First-principles data

According to DFT (PBEsol), Cd4At7Cl (P1, no. 1) has a hole effective mass m_h* harmonically averaged over directions of 0.422 mₑ and an E_mix (ref. CdAt2 and CdCl2, both I-42d) of 4.54 meV atom⁻¹.

At the rMS-RPBEl level, Zr3TiGe2 (Fmm2, no. 42) (remark: doubtful: it includes the strain energy of another functional's geometry) shows an E_mix (ref. Zr2Ge and Ti2Ge, both I4/mcm) of 28.74 meV atom⁻¹.

At the DFT (PBEsol) level, SnZnO2(010) surface (Pm, no. 6) (5.1 Å thick film) shows a surface energy per unit area of 0.67 J/m^2.

According to SevenNet-l3i5 (machine-learned potential), the (110) surface of Ag4Cu (Pmmm) (9.1 Å film) has a surface energy per unit area of 0.71 J/m^2.

According to MACE-MPA-0 (machine-learned potential), Ta4TiPt3 (Cmmm, no. 65) (remark: doubtful: it relaxed to a cell whose proportions differ from the given one's by over 8%) has a shear sound speed (polycrystalline) of 1.711 km/s and a Debye temperature from elastic constants of 226.1 K.

At the vdW-DF2 level, TiSi(010) surface (Cmcm, no. 63) (9.3 Å thick film) shows a surface energy per unit area of 1.51 J/m^2.

According to SOGGA11, a neutral Cu-on-Mg antisite in Mg3Y3Au2Cu (P31m) (27-atom cell) has a mean density of states in a window of roughly ±0.4 eV centred on E_F of 0.789 states/eV per atom.

At the AM05 level, a neutral S monovacancy in Sc3Sb2S (P-3m1, no. 164) (24-atom supercell, referenced to the pure elements) (remark: doubtful: it includes the strain energy of another functional's geometry) shows a ΔE_f of 4.61 eV.

At the DFT (PBEsol) level, a Ba-on-Ca substitution in CaNiAsN (P4/nmm, no. 129) (substitution level 1/8) shows a mean density of states in a window of roughly ±0.4 eV centred on E_F of 0.388 states/eV per atom.

According to rMS-RPBEl, Fe2PdNi (I4/mmm, no. 139) has a mean density of states in a window of roughly ±0.2 eV centred on E_F of 0.573 states/eV per atom, a mean carrier speed at the Fermi energy of 4.859 10⁵ m/s, a spin polarisation of the electronic states near the Fermi level of -53.05 % and a max. atomic spin moment m_s of 2.896 μB.

According to DFT (PBEsol), Sn2NiF6(10-10) surface (P-3, no. 147) (20.3 Å thick film) has a VBM depth below vacuum of 5.52 eV.

According to DFT (PBEsol), a Mn-on-Co substitution in NaYCo4O8 (F-43m, no. 216) (substitution level 1/8) has a calculated largest eigenvalue gap in the neighborhood of the Fermi level of 0.490 eV and a calculated gap between the highest occupied and lowest unoccupied levels of 0.000 eV.